Simulation summary

Al3 Ni5 (#65), complex of a vacant Ni site and O at an interstitial site, vacant Ni 2a site, cell with a shorter than b by PBEsol + defect scattering theory (remark: not checked against measurements) -> residual resistivity in the dilute limit (averaged over directions) 29.8 μΩ cm per at.%